Relaxed structures from a DFT study of interstitial H near the interface of SiO2 on Si0.5Ge0.5(001) strained to Si

They can include metastable forms and reference structures, such as a clean host or a free molecule. Learned potentials proposed many of the starting structures, and made any amorphous part.

A periodic cell (Ge44H7O69Si89, charge -1), relaxed in r2SCAN:
209
Lattice="10.8886 0 0 0 10.8886 0 0.5626 0.159 30.5215" pbc="T T T"
O 2.863 8.115 0.163
O 8.281 2.674 0.298
Si 1.282 1.206 0.583
Si 4.396 4.172 0.595
Si 1.691 7.056 0.637
Si 3.916 9.301 0.609
Si 7.501 7.386 0.743
Si 9.125 9.163 0.714
Si 7.228 1.518 0.798
Si 9.392 3.773 0.8
Si 2.816 5.391 1.895
Ge 5.615 8.239 1.937
Ge 0.122 8.26 1.936
Si 2.766 10.876 1.948
Ge 5.676 2.808 2.045
Si 8.298 5.513 1.966
Ge 0.089 2.611 2.094
Si 8.266 10.827 2.148
Ge 4.17 1.385 3.329
Ge 4.216 6.769 3.313
Si 1.511 4.056 3.359
Si 7.007 4.169 3.448
Ge 9.697 6.81 3.4
Si 1.477 9.562 3.41
Ge 9.625 1.286 3.545
Si 6.862 9.551 3.492
Si 2.869 8.184 4.726
Si 2.86 2.758 4.776
Si 8.314 2.779 4.835
Ge 0.157 5.396 4.812
Ge 5.559 5.436 4.831
Si 8.294 8.191 4.791
Ge 0.139 10.818 4.916
Ge 5.502 10.908 4.85
Ge 1.538 1.382 6.225
Ge 6.95 1.401 6.221
Si 4.181 4.082 6.217
Si 9.656 4.079 6.241
Ge 1.558 6.813 6.186
Ge 6.971 6.824 6.224
Si 4.142 9.516 6.21
Si 9.604 9.491 6.258
Ge 5.577 2.777 7.64
Si 2.86 5.425 7.623
Si 8.299 5.412 7.618
Ge 0.145 8.17 7.622
Ge 5.57 8.22 7.623
Si 2.832 10.856 7.626
Si 8.277 10.872 7.625
Ge 0.149 2.751 7.654
Ge 4.179 1.362 9.007
Si 1.542 4.086 9.043
Si 6.977 4.097 9.049
Ge 4.197 6.811 9.046
Ge 9.649 6.772 9.024
Si 1.503 9.526 9.038
Si 6.944 9.554 9.043
Ge 9.624 1.353 9.052
Si 2.885 2.75 10.437
Ge 11.032 5.388 10.447
Si 2.851 8.211 10.443
Si 8.298 8.177 10.386
Ge 5.551 10.897 10.441
Si 8.299 2.758 10.463
Ge 5.598 5.423 10.462
Ge 11.017 10.846 10.465
Ge 1.558 1.36 11.844
Ge 1.54 6.783 11.841
Si 9.594 9.485 11.814
Si 4.169 9.575 11.847
Ge 6.914 1.405 11.871
Si 4.221 4.075 11.861
Si 9.661 4.069 11.874
Ge 7.005 6.819 11.859
Ge 10.96 8.12 13.207
Ge 5.589 8.254 13.193
Si 8.221 10.81 13.173
Ge 11.067 2.73 13.257
Si 2.91 5.416 13.25
Si 8.342 5.419 13.279
Si 2.864 10.892 13.314
Ge 5.563 2.797 13.369
Ge 9.608 1.25 14.505
Si 1.591 4.076 14.646
Ge 4.272 6.856 14.615
Si 1.461 9.447 14.552
Si 7.025 4.149 14.738
Si 6.919 9.542 14.672
Ge 4.175 1.394 14.819
Ge 9.645 6.778 14.758
Si 10.94 10.721 15.864
Si 8.381 2.662 15.97
Si 2.809 8.171 15.962
Ge 11.131 5.381 16.093
Ge 5.825 5.718 16.106
Si 8.274 8.238 16.08
Si 3.022 2.994 16.209
Ge 5.62 10.887 16.181
O 1.089 0.883 16.576
Si 10.094 3.597 17.255
Si 4.24 4.603 17.333
Si 7.323 1.165 17.425
Si 1.836 6.582 17.388
Si 3.988 9.593 17.366
Si 9.451 9.749 17.377
Si 0.82 1.988 17.734
O 2.31 2.651 17.704
Ge 6.96 7.176 17.768
O 3.078 5.634 17.894
O 8.424 10.929 17.91
H 3.07 10.543 18.055
O 5.036 3.963 18.597
H 9.674 3.998 18.608
O 6.826 2.006 18.732
O 1.127 7.212 18.707
O 10.015 8.962 18.702
Si 5.361 8.542 18.89
O 0.367 1.181 19.059
Si 6.344 3.417 19.369
O 7.574 4.483 19.377
O 9.618 6.421 19.468
Si 10.665 7.674 19.463
Si 8.037 6.03 19.653
O 5.992 9.833 19.706
O 4.786 7.52 20.041
Si 10.978 1.212 20.657
O 5.868 3.17 20.871
O 11.095 8.131 20.947
O 9.386 1.151 21.012
O 4.722 0.815 21.197
O 0.726 2.592 21.169
O 7.754 6.311 21.232
Si 5.688 10.414 21.199
O 0.758 10.755 21.276
O 3.298 2.966 21.544
Si 4.766 2.349 21.722
Si 4.584 7.686 21.653
O 7.093 10.862 21.83
O 1.604 4.972 21.919
Si 11 9.414 21.942
O 3.069 7.256 21.994
O 4.931 9.232 22.016
Si 8.647 0.221 22.136
Si 1.816 3.354 22.087
O 9.411 9.684 22.159
O 5.567 6.732 22.492
Si 7.052 6.142 22.698
Si 2.369 6.067 22.849
O 5.326 2.453 23.231
O 6.98 4.592 23.17
O 0.857 9.138 23.327
O 8.785 0.927 23.567
O 1.533 2.825 23.581
O 3.524 5.183 23.568
O 7.802 7.011 23.832
O 1.439 6.7 23.991
Si 6.253 3.467 24.1
H 1.938 3.256 24.342
Si 0.779 8.08 24.567
O 10.116 7.723 24.802
O 7.32 2.596 24.926
Si 8.149 1.212 25.023
Si 3.96 5.075 25.118
O 5.303 4.192 25.176
Si 8.639 7.288 25.2
O 7.169 10.87 25.441
O 4.271 6.532 25.679
O 2.718 4.268 25.805
O 1.483 8.637 25.861
O 9.373 1.425 26.046
O 8.659 5.907 26.052
O 8.011 8.468 26.11
O 5.461 8.85 26.195
Si 6.884 9.589 26.409
O 0.803 2.657 26.716
Si 4.622 7.601 26.861
Si 2.078 3.559 27.115
Si 10.162 2.284 27.162
O 9.398 3.701 27.334
H 2.891 10.317 27.315
Si 1.939 9.176 27.392
Si 9.025 5.257 27.483
O 3.303 8.05 27.572
O 0.597 10.367 27.594
O 3.231 2.649 27.775
O 5.451 4.133 27.924
O 5.63 6.805 27.894
O 6.948 10.169 27.932
O 1.688 4.733 28.144
O 10.284 6.078 28.133
O 5.444 1.453 28.272
Si 4.655 2.839 28.496
O 7.744 5.344 28.462
H 1.319 8.444 28.519
O 10.14 1.454 28.554
Si 6.14 5.454 28.588
Si 10.857 10.912 28.935
Si 6.17 0.203 29.001
Si 0.601 5.493 29.05
O 9.822 9.875 29.693
H 7.737 7.333 29.839
O 5.091 10.18 29.802
O 1.401 6.57 29.933
O 7.218 0.851 30.045
O 10.79 4.408 30.019
O 4.444 3.166 30.079
O 0.998 0.32 30.189
H 2.47 2.329 30.202
O 5.765 5.427 30.186

A periodic cell (Ge44H7O69Si89, net moment 1 μB), relaxed in r2SCAN:
209
Lattice="10.8886 0 0 0 10.8886 0 0.5626 0.159 30.5215" pbc="T T T"
O 2.839 8.109 0.136
O 8.349 2.634 0.238
Si 1.196 1.033 0.623
Si 4.35 4.144 0.632
Si 1.67 7.05 0.62
Si 3.911 9.263 0.644
Si 7.26 1.51 0.758
Si 9.424 3.743 0.821
Si 7.479 7.281 0.852
Si 9.114 8.97 1.032
Si 2.777 5.367 1.898
Ge 5.674 2.756 2.028
Si 8.291 5.41 2.04
Ge 5.583 8.185 1.975
Si 2.732 10.785 1.995
Ge 0.109 2.558 2.094
Ge 0.153 8.129 2.089
Si 8.239 10.798 2.15
Ge 4.159 1.333 3.328
Ge 4.175 6.73 3.342
Si 1.508 4.007 3.379
Ge 9.616 1.243 3.548
Si 6.978 4.089 3.489
Ge 9.684 6.69 3.491
Si 1.48 9.496 3.502
Si 6.847 9.515 3.503
Si 2.865 2.713 4.787
Ge 5.534 5.389 4.848
Si 2.863 8.122 4.799
Si 8.283 8.148 4.805
Si 8.299 2.714 4.865
Ge 0.157 5.293 4.88
Ge 0.114 10.781 4.947
Ge 5.475 10.854 4.867
Ge 1.529 1.345 6.24
Ge 6.931 1.339 6.244
Si 4.17 4.037 6.243
Ge 1.541 6.748 6.233
Ge 6.954 6.785 6.237
Si 9.635 4.003 6.291
Si 9.587 9.444 6.283
Si 4.134 9.472 6.255
Si 8.284 5.373 7.635
Ge 11.02 8.127 7.648
Si 2.818 10.82 7.649
Ge 0.142 2.695 7.693
Ge 5.572 2.735 7.66
Si 2.854 5.375 7.661
Ge 5.566 8.177 7.654
Si 8.263 10.824 7.652
Ge 4.167 1.328 9.027
Ge 9.632 6.735 9.045
Ge 9.612 1.304 9.08
Si 1.53 4.044 9.074
Si 6.967 4.062 9.069
Ge 4.189 6.772 9.072
Si 1.491 9.491 9.059
Si 6.935 9.514 9.073
Si 8.291 8.142 10.412
Si 2.879 2.717 10.462
Si 8.296 2.728 10.481
Ge 5.594 5.391 10.486
Ge 11.023 5.358 10.467
Si 2.845 8.181 10.461
Ge 11.009 10.808 10.492
Ge 5.541 10.867 10.46
Si 9.586 9.454 11.836
Ge 1.551 1.331 11.865
Ge 6.904 1.384 11.884
Si 4.213 4.049 11.881
Si 9.654 4.043 11.895
Ge 1.532 6.757 11.856
Ge 6.998 6.791 11.883
Si 4.16 9.548 11.868
Ge 10.958 8.097 13.223
Ge 5.585 8.232 13.212
Si 8.213 10.791 13.182
Ge 11.068 2.713 13.276
Si 2.906 5.398 13.265
Si 8.339 5.399 13.3
Si 2.861 10.87 13.334
Ge 5.561 2.782 13.385
Ge 9.599 1.234 14.508
Ge 4.268 6.837 14.633
Si 1.456 9.426 14.567
Si 1.59 4.066 14.667
Si 6.912 9.534 14.684
Ge 4.172 1.385 14.83
Si 7.019 4.138 14.758
Ge 9.643 6.764 14.773
Si 10.94 10.718 15.865
Si 8.381 2.651 15.975
Si 2.809 8.159 15.976
Ge 11.133 5.379 16.112
Ge 5.825 5.713 16.134
Si 8.282 8.241 16.083
Si 3.035 2.993 16.222
Ge 5.621 10.888 16.192
O 1.094 0.893 16.552
Si 10.087 3.597 17.259
Si 7.325 1.168 17.437
Si 4.245 4.599 17.369
Si 1.843 6.576 17.407
Si 3.977 9.603 17.365
Si 9.452 9.758 17.381
Si 0.822 1.995 17.711
O 2.315 2.646 17.714
Ge 6.959 7.202 17.774
O 3.077 5.625 17.925
O 8.418 10.926 17.929
H 3.056 10.551 18.052
O 5.034 3.97 18.649
H 9.661 3.975 18.619
O 6.841 2.022 18.744
O 1.141 7.22 18.729
O 10.018 8.971 18.709
Si 5.362 8.583 18.89
O 0.363 1.18 19.032
Si 6.357 3.425 19.393
O 7.572 4.508 19.418
O 9.629 6.423 19.467
Si 10.667 7.681 19.457
Si 8.041 6.06 19.647
O 5.953 9.887 19.725
O 4.801 7.551 20.046
Si 10.982 1.242 20.62
O 5.911 3.151 20.905
O 9.393 1.191 20.989
O 11.074 8.15 20.952
O 0.741 2.621 21.131
O 7.776 6.39 21.231
Si 5.683 10.444 21.229
O 4.709 0.837 21.315
O 0.763 10.79 21.256
O 3.318 3.02 21.522
Si 4.6 7.708 21.649
Si 4.775 2.394 21.76
O 7.099 10.899 21.837
O 1.617 4.998 21.909
Si 10.992 9.456 21.904
O 3.074 7.301 21.989
Si 8.649 0.281 22.118
Si 1.828 3.376 22.05
O 4.963 9.24 22.053
O 9.418 9.746 22.182
O 5.56 6.723 22.487
Si 7.066 6.183 22.678
Si 2.385 6.096 22.818
O 7.065 4.624 23.139
O 5.277 2.591 23.291
O 0.864 9.175 23.294
O 8.779 1.028 23.537
O 1.55 2.833 23.544
O 3.548 5.253 23.568
O 7.748 7.065 23.858
O 1.446 6.716 23.973
Si 6.281 3.574 24.105
H 1.959 3.257 24.304
Si 0.741 8.081 24.472
O 10.098 7.726 24.741
Si 8.152 1.281 24.995
O 7.29 2.648 24.957
Si 3.998 5.188 25.109
O 5.423 4.446 25.167
Si 8.63 7.301 25.193
O 7.237 10.892 25.427
O 4.105 6.663 25.738
O 2.828 4.324 25.811
O 1.374 8.665 25.829
O 9.389 1.496 26.016
O 8.688 5.91 26.031
H 3.077 10.539 25.97
O 5.568 8.821 26.119
O 8.093 8.491 26.164
Si 6.953 9.624 26.402
O 0.793 2.87 26.46
Si 2.349 9.553 26.774
Si 4.644 7.702 26.852
Si 10.242 2.388 27.048
Si 2.059 3.67 27.061
O 9.405 3.722 27.421
Si 8.968 5.278 27.49
O 3.388 8.507 27.481
O 3.093 2.677 27.801
O 5.308 4.141 27.937
O 6.87 10.206 27.911
O 1.502 10.342 27.905
O 5.441 6.834 27.974
O 1.6 4.838 28.071
O 10.175 6.138 28.197
O 5.305 1.449 28.317
O 10.6 1.464 28.327
O 7.614 5.372 28.359
H 10.066 8.948 28.438
Si 4.521 2.844 28.538
Si 6.023 5.451 28.598
O 9.898 9.871 28.645
Si 11.148 10.896 28.785
Si 6.124 0.229 29.017
Si 0.555 5.571 29.057
O 1.369 6.746 29.811
H 7.788 7.239 29.929
O 5.099 10.178 29.851
O 7.235 0.904 29.966
H 2.407 1.96 30.079
O 4.3 3.181 30.111
O 10.846 4.493 30.088
O 5.721 5.39 30.198
O 0.729 0.163 30.337

A periodic cell (Ge44H7O69Si89, net moment 1 μB), relaxed in r2SCAN:
209
Lattice="10.8886 0 0 0 10.8886 0 0.5626 0.159 30.5215" pbc="T T T"
O 2.855 8.1 0.135
O 8.359 2.626 0.254
Si 1.192 1.04 0.625
Si 4.36 4.125 0.63
Si 1.683 7.041 0.616
Si 3.927 9.254 0.638
Si 7.276 1.503 0.787
Si 9.431 3.742 0.832
Si 7.487 7.275 0.855
Si 9.122 8.961 1.041
Si 2.79 5.358 1.896
Ge 5.678 2.747 2.038
Si 8.295 5.406 2.047
Ge 5.594 8.181 1.979
Si 2.74 10.783 1.981
Ge 0.12 2.562 2.105
Ge 0.165 8.12 2.085
Si 8.256 10.788 2.169
Ge 4.162 1.322 3.331
Ge 4.186 6.722 3.342
Si 1.52 4.007 3.385
Si 6.985 4.083 3.495
Ge 9.693 6.687 3.493
Si 1.492 9.491 3.494
Si 6.855 9.509 3.512
Ge 9.631 1.241 3.558
Si 2.873 2.707 4.79
Si 2.872 8.117 4.795
Si 8.293 8.142 4.809
Si 8.307 2.709 4.87
Ge 0.165 5.29 4.883
Ge 5.543 5.384 4.852
Ge 0.13 10.774 4.948
Ge 5.48 10.848 4.872
Ge 1.539 1.339 6.244
Ge 6.937 1.334 6.246
Si 4.178 4.032 6.246
Ge 1.55 6.746 6.234
Ge 6.963 6.779 6.241
Si 9.644 3.999 6.293
Si 9.597 9.439 6.284
Si 4.14 9.465 6.257
Si 8.292 5.367 7.638
Ge 0.15 2.689 7.694
Ge 5.58 2.73 7.663
Si 2.861 5.37 7.661
Ge 11.028 8.123 7.65
Ge 5.573 8.171 7.656
Si 2.827 10.815 7.652
Si 8.271 10.819 7.653
Ge 4.175 1.323 9.029
Ge 9.64 6.73 9.047
Ge 9.619 1.299 9.082
Si 1.537 4.04 9.075
Si 6.974 4.057 9.072
Ge 4.196 6.767 9.073
Si 1.498 9.487 9.062
Si 6.942 9.509 9.073
Si 8.298 8.137 10.412
Si 2.885 2.712 10.463
Si 8.302 2.723 10.482
Ge 5.6 5.386 10.486
Ge 11.029 5.353 10.468
Si 2.852 8.176 10.463
Ge 11.015 10.804 10.494
Ge 5.548 10.862 10.462
Si 9.591 9.449 11.836
Ge 1.556 1.327 11.866
Ge 6.91 1.379 11.885
Si 4.218 4.045 11.881
Si 9.659 4.039 11.896
Ge 1.537 6.753 11.857
Ge 7.004 6.787 11.883
Si 4.166 9.544 11.868
Ge 10.962 8.093 13.223
Ge 5.59 8.227 13.212
Si 8.219 10.787 13.183
Ge 11.073 2.708 13.276
Si 2.912 5.393 13.266
Si 8.344 5.395 13.3
Si 2.866 10.866 13.334
Ge 5.566 2.777 13.385
Ge 9.604 1.231 14.509
Ge 4.273 6.832 14.632
Si 1.46 9.423 14.566
Si 1.594 4.062 14.667
Si 6.917 9.529 14.683
Ge 4.176 1.381 14.83
Si 7.023 4.134 14.758
Ge 9.647 6.76 14.773
Si 10.944 10.713 15.867
Si 8.385 2.647 15.974
Si 2.813 8.154 15.974
Ge 11.137 5.376 16.11
Ge 5.828 5.708 16.133
Si 8.284 8.237 16.083
Si 3.039 2.988 16.223
Ge 5.625 10.884 16.19
O 1.097 0.887 16.557
Si 10.091 3.594 17.257
Si 7.328 1.163 17.436
Si 4.249 4.594 17.369
Si 1.847 6.572 17.406
Si 3.979 9.6 17.361
Si 9.455 9.753 17.38
Si 0.824 1.993 17.712
O 2.318 2.643 17.715
Ge 6.959 7.198 17.773
O 3.08 5.62 17.924
O 8.421 10.922 17.928
H 3.058 10.548 18.048
H 9.665 3.972 18.617
O 6.842 2.017 18.742
O 5.035 3.964 18.65
O 1.144 7.216 18.727
O 10.021 8.966 18.708
Si 5.359 8.579 18.887
O 0.361 1.184 19.035
Si 6.359 3.42 19.392
O 7.575 4.502 19.415
O 9.632 6.418 19.462
Si 10.67 7.676 19.455
Si 8.043 6.055 19.641
O 5.949 9.883 19.723
O 4.789 7.55 20.04
Si 10.984 1.241 20.624
O 5.915 3.143 20.905
O 11.077 8.144 20.95
O 9.396 1.192 20.997
O 0.746 2.616 21.14
O 7.776 6.388 21.222
Si 5.683 10.437 21.228
O 4.71 0.832 21.32
O 0.765 10.785 21.251
O 3.324 3.018 21.528
Si 4.595 7.703 21.645
Si 4.78 2.389 21.764
O 7.101 10.891 21.832
O 1.62 4.994 21.916
Si 10.996 9.451 21.901
O 3.069 7.301 21.992
Si 8.65 0.272 22.117
Si 1.833 3.373 22.057
O 4.965 9.232 22.052
O 9.421 9.739 22.177
O 5.555 6.711 22.473
Si 7.063 6.178 22.667
Si 2.381 6.097 22.825
O 7.067 4.62 23.13
O 5.285 2.587 23.294
O 0.87 9.175 23.29
O 8.77 1.009 23.544
O 1.559 2.832 23.552
O 3.546 5.263 23.581
O 7.74 7.061 23.846
O 1.434 6.716 23.974
Si 6.286 3.576 24.104
H 1.963 3.263 24.31
Si 0.732 8.085 24.471
O 10.083 7.745 24.721
Si 8.151 1.282 24.999
O 7.301 2.656 24.956
Si 4.009 5.203 25.118
O 5.43 4.45 25.165
Si 8.624 7.303 25.179
O 7.213 10.912 25.45
O 4.14 6.683 25.737
O 2.842 4.347 25.833
O 1.365 8.662 25.826
O 9.396 1.48 26.015
O 8.69 5.917 26.02
O 8.055 8.492 26.132
H 3.05 10.533 26.068
O 5.529 8.88 26.224
Si 6.949 9.634 26.415
O 0.808 2.872 26.458
Si 2.302 9.525 26.827
Si 4.622 7.704 26.894
Si 10.25 2.393 27.034
Si 2.08 3.659 27.07
O 9.391 3.715 27.388
Si 8.98 5.279 27.476
O 3.335 8.459 27.52
O 3.126 2.651 27.78
O 5.332 4.127 27.937
O 6.99 10.221 27.945
O 5.43 6.825 27.999
O 1.437 10.292 27.957
O 1.631 4.799 28.111
O 10.205 6.102 28.174
O 5.345 1.436 28.318
O 10.597 1.482 28.325
O 7.626 5.381 28.35
Si 4.545 2.829 28.53
Si 6.038 5.442 28.602
O 9.887 9.836 28.694
H 8.974 10.14 28.652
Si 11.098 10.903 28.815
Si 6.155 0.222 29.03
Si 0.567 5.559 29.06
O 1.388 6.727 29.815
O 5.13 10.148 29.83
H 7.795 7.235 29.933
O 7.27 0.878 29.988
H 2.397 1.959 30.07
O 4.317 3.16 30.104
O 10.844 4.494 30.098
O 5.742 5.367 30.202
O 0.697 0.183 30.362

A periodic cell (Ge44H7O69Si89, charge +1), relaxed in r2SCAN:
209
Lattice="10.8886 0 0 0 10.8886 0 0.5626 0.159 30.5215" pbc="T T T"
O 2.853 8.172 0.127
O 8.361 2.672 0.26
Si 7.808 7.281 0.463
Si 4.399 4.17 0.591
Si 1.674 7.096 0.56
Si 3.96 9.29 0.6
Si 1.358 1.237 0.689
Si 9.159 9.203 0.734
Si 7.263 1.552 0.768
Si 9.407 3.802 0.84
Si 2.788 5.406 1.846
Ge 0.125 8.254 1.939
Ge 5.689 2.814 2.034
Ge 5.587 8.186 2.016
Si 2.832 10.865 2.035
Si 8.237 5.483 2.054
Si 8.265 10.854 2.133
Ge 0.112 2.63 2.158
Ge 4.155 6.76 3.332
Ge 4.215 1.4 3.364
Si 1.526 4.089 3.374
Ge 9.687 6.812 3.4
Si 1.475 9.545 3.425
Si 6.956 4.154 3.502
Si 6.888 9.537 3.474
Ge 9.613 1.295 3.557
Si 2.868 2.771 4.801
Ge 0.15 5.399 4.832
Si 2.832 8.187 4.791
Si 8.303 8.192 4.817
Si 8.296 2.769 4.878
Ge 5.509 5.44 4.873
Ge 0.131 10.818 4.931
Ge 5.513 10.894 4.871
Ge 1.534 1.381 6.228
Ge 1.531 6.803 6.231
Ge 6.957 6.825 6.231
Si 4.144 9.513 6.229
Ge 6.95 1.378 6.256
Si 4.164 4.078 6.264
Si 9.65 4.079 6.255
Si 9.605 9.492 6.284
Si 8.288 5.412 7.636
Si 2.827 10.862 7.649
Ge 0.141 2.744 7.674
Ge 5.565 2.763 7.673
Si 2.841 5.419 7.67
Ge 5.562 8.212 7.653
Ge 11.017 8.17 7.666
Si 8.28 10.865 7.667
Ge 4.165 1.359 9.038
Ge 9.621 1.353 9.079
Si 1.524 4.076 9.073
Si 6.971 4.092 9.066
Ge 4.186 6.809 9.073
Ge 9.628 6.769 9.052
Si 1.499 9.528 9.059
Si 6.933 9.549 9.069
Si 8.28 8.171 10.418
Si 2.869 2.746 10.472
Si 8.289 2.756 10.49
Ge 5.59 5.418 10.485
Ge 11.014 5.383 10.474
Si 2.84 8.209 10.472
Ge 11.013 10.847 10.494
Ge 5.538 10.892 10.47
Si 9.583 9.483 11.832
Ge 1.547 1.356 11.875
Ge 6.9 1.406 11.891
Si 4.21 4.074 11.883
Si 9.647 4.065 11.902
Ge 1.526 6.779 11.86
Ge 6.991 6.813 11.887
Si 4.155 9.572 11.875
Ge 10.944 8.115 13.225
Ge 5.572 8.245 13.22
Si 8.206 10.807 13.189
Ge 11.053 2.727 13.287
Si 2.898 5.415 13.272
Si 8.328 5.416 13.307
Si 2.853 10.888 13.344
Ge 5.549 2.796 13.392
Ge 9.586 1.247 14.521
Ge 4.256 6.849 14.642
Si 1.445 9.44 14.569
Si 1.581 4.076 14.668
Si 6.904 9.54 14.687
Ge 4.163 1.395 14.839
Si 7.008 4.148 14.762
Ge 9.632 6.777 14.778
Si 10.925 10.721 15.876
Si 8.363 2.659 15.988
Si 2.791 8.168 15.981
Ge 11.118 5.382 16.111
Ge 5.807 5.713 16.137
Si 8.26 8.24 16.095
Si 3.016 2.996 16.232
Ge 5.606 10.886 16.194
O 1.078 0.899 16.556
Si 10.074 3.602 17.267
Si 7.305 1.163 17.442
Si 4.226 4.6 17.375
Si 1.822 6.58 17.41
Si 3.965 9.602 17.372
Si 9.435 9.754 17.392
Si 0.803 1.993 17.724
O 2.295 2.649 17.719
Ge 6.942 7.183 17.783
O 3.06 5.633 17.919
O 8.403 10.927 17.927
H 3.047 10.555 18.057
H 9.651 3.991 18.623
O 6.799 2.001 18.745
O 5.009 3.965 18.65
O 1.111 7.212 18.727
O 9.993 8.958 18.713
Si 5.335 8.554 18.896
O 11.227 1.169 19.035
Si 6.32 3.403 19.403
O 7.545 4.474 19.413
O 9.598 6.406 19.464
Si 10.636 7.663 19.463
Si 8.016 6.023 19.656
O 5.94 9.847 19.728
O 4.756 7.521 20.038
Si 10.944 1.212 20.626
O 5.861 3.12 20.908
O 9.353 1.157 20.979
O 11.041 8.121 20.958
O 0.696 2.586 21.151
O 7.747 6.327 21.239
Si 5.655 10.402 21.232
O 4.672 0.79 21.295
O 0.725 10.758 21.254
O 3.276 2.959 21.546
Si 4.564 7.665 21.647
Si 4.737 2.339 21.763
O 7.061 10.874 21.844
O 1.603 4.96 21.878
Si 10.952 9.428 21.909
O 3.038 7.27 21.997
Si 8.612 0.252 22.116
Si 1.789 3.341 22.062
O 4.943 9.192 22.053
O 9.377 9.716 22.177
O 5.518 6.66 22.468
Si 7.019 6.113 22.678
Si 2.336 6.06 22.809
O 7.007 4.559 23.154
O 5.248 2.512 23.293
O 0.814 9.146 23.303
O 8.744 1.003 23.533
O 1.495 2.84 23.569
O 3.483 5.232 23.6
O 1.346 6.659 23.928
O 7.703 6.991 23.856
Si 6.23 3.504 24.12
H 1.928 3.269 24.313
Si 0.68 8.029 24.459
O 10.033 7.717 24.756
Si 8.128 1.23 24.998
O 7.242 2.585 24.984
Si 3.94 5.145 25.136
O 5.345 4.362 25.173
Si 8.585 7.215 25.19
O 7.235 10.82 25.43
O 2.751 4.292 25.844
O 4.092 6.614 25.78
O 1.378 8.557 25.802
O 9.381 1.439 26.003
O 8.686 5.798 25.99
O 7.984 8.366 26.172
O 5.47 8.864 26.204
H 2.835 10.573 26.302
Si 6.924 9.566 26.412
O 0.808 2.72 26.651
Si 4.588 7.68 26.891
Si 2.172 9.416 26.911
Si 10.204 2.255 27.117
Si 2.094 3.573 27.127
O 9.371 3.607 27.471
Si 9.015 5.193 27.452
O 3.295 8.407 27.552
O 3.221 2.616 27.779
O 5.417 4.155 27.912
O 6.97 10.165 27.929
O 10.31 6.008 28.032
O 5.462 6.842 27.985
O 1.127 9.955 28.033
O 1.709 4.693 28.219
O 5.45 1.453 28.255
O 10.42 1.23 28.364
O 7.702 5.417 28.379
Si 4.654 2.838 28.486
Si 6.102 5.477 28.583
Si 6.209 0.223 28.99
Si 0.611 5.545 29.034
Si 11.079 10.797 29.038
O 1.422 6.754 29.746
O 9.942 9.831 29.682
O 5.137 10.204 29.816
H 7.335 7.628 29.939
O 7.275 0.895 29.995
O 4.462 3.159 30.07
O 10.826 4.578 30.137
O 5.787 5.416 30.188
H 9.484 6.854 30.165
O 1.04 0.334 30.348
H 2.514 2.323 30.25
